Calculated properties

DFT-PBEsol run on ZnSrO2 (space group P4/mmm) finished: elastic constant C44 = 59.95 GPa, Poisson's ratio (Voigt–Reuss–Hill average) = 0.267, longitudinal sound speed in the polycrystalline material = 5.994 km/s, S-wave velocity of the polycrystalline material = 3.381 km/s, Debye temperature (elastic) = 467.4 K